triclinic ordered Zn0.4Cd0.2Hg0.4Se0.4Te0.6 [P1], P1 configuration, 59% heteroatomic pairs by DFT-HSE06 (remark: doubtful: it includes the strain energy of another functional's geometry) => relative energy taking the Cm atomic ordering with 54% unlike-species pairs as zero 0.060 meV per atom
orthorhombic CaCu2SiSe3Te [Ama2] by DFT-HSE06 (remark: doubtful: it includes the strain energy of another functional's geometry) => relative energy taking the Cm atomic ordering with 54% unlike-species pairs as zero 6.419 meV per atom